Q: What does ωB97M-V/SMD//B3LYP-D4 with no outer waters give for aqueous [MoCl6]²⁻ (octahedral, triplet) (remark: a species may have a lower form)?
A: The lowest Wiberg bond order from Mo to Cl is 0.63 and the highest Wiberg bond order from Mo to Cl is 0.64.

Task: estimate the scalar-relativistic r2SCAN result for an isolated pair of neutral As and Cs atoms (lowest electronic state found, the interaction energy over the bare nuclei's repulsion) (remark: not checked against measurements).
Answer: screening function (2.2 Å apart) 0.000121, screening function (2.4 Å apart) 3.89e-05, screening function (2.6 Å apart) -5.33e-05 and screening function (2.8 Å apart) -0.000111